Simulation summary

gaseous Si(CF3)F2, name: difluoro(trifluoromethyl)silicon | binary-encounter-Bethe (BEB) theory on Hartree-Fock orbitals with an ωB97M-V threshold (remark: not checked against measurements) | peak total electron-impact ionisation cross-section: 8.18 Å² | electron energy E_max at peak ionization cross section: 117 eV
gaseous Pt(C2H4)(CO)3, name: tricarbonyl(ethylene)platinum | binary-encounter-Bethe (BEB) theory on Hartree-Fock orbitals with an ωB97M-V threshold (remark: not checked against measurements; Hartree-Fock's electronic state may differ from DFT's) | peak total electron-impact ionisation cross-section: 18.2 Å² | electron energy E_max at peak ionization cross section: 86 eV